Computed values

Crystal, Space group, Case, Method, Result
A-site-ordered perovskite Cr4Cu3LaO12, -, temperature: 300, "Boltzmann equation in PET-OMat, on a structure that the potential relaxed and DFT didn't", "mean width of the phonons, as a share of their frequency, at 300 K by the Boltzmann equation in a learned potential 0.82 %; share of the lattice thermal conductivity that is tunnelling between modes at 300 K by the Boltzmann equation in a learned potential 2.86 %; share of the heat-carrying phonons' scattering that is by four-phonon collisions at 300 K by the Boltzmann equation in a learned potential 3.0 %; free path beyond which half of the heat is carried at 300 K by the Boltzmann equation in a learned potential 134.4 nm"
AlAgO2, No. 33, (1 1 0) surface plane, r2SCAN meta-GGA, surface energy 1.2 J/m²
Ga2Ca3O6, No. 139, -, "r2SCAN with the gap of HSE06, with independent particles", film's extinction coefficient k at 193 nm 0.23; film's refractive index n at 193 nm 2.21
chalcopyrite GaCuTe2, -, "temperature: 600, bands: hse06, carriers: holes, doping: 19", "AMSET without the carriers' screening of phonons (r2SCAN's bands fitted to HSE06's, with spin-orbit coupling)", Seebeck coefficient with 10¹⁹ holes per cm³ at 600 K by AMSET 346 μV/K; peak power factor with holes at 600 K by AMSET 29.3 μW/(cm K²); peak power factor with holes at 600 K by AMSET along the best axis 30.1 μW/(cm K²); ratio of the best axis's peak power factor with holes at 600 K by AMSET to the worst axis's at that doping 1.1; peak figure of merit with holes at 600 K for an assumed lattice 0.96
LaAuO2, R-3m, -, HSE06 hybrid DFT, computed least direct gap 3.84 eV; computed band gap with spin-orbit coupling 3.46 eV; density 7.90 g/cm³; energy above competing phases 26 meV/atom
ScIn3S6, R3, -, r2SCAN's bands fitted to HSE06's (with spin-orbit coupling), "band gap of the bands used, in HSE06 with spin-orbit coupling 2.35 eV"
Ru6Ca4O19, No. 197, -, r2SCAN meta-GGA, shear modulus 37 GPa; Young's modulus 100 GPa
AgYF4, No. 123, -, PBE0, computed least direct gap 5.59 eV; density 5.21 g/cm³; energy above competing phases 20 meV/atom